{"compound": "amorphous InGaZnO4 (cooled at 270 K/ps)", "system": "O atom (bonded to 2 In and 1 Ga at 1.84 to 2.16 Å), defect-free, quenched sample 7", "method": "HSE06 on r²SCAN geometries", "remark": "such values missed their lab check; a learned potential made the glass", "quadrupole coupling C_Q of ¹⁷O [MHz]": 5.85}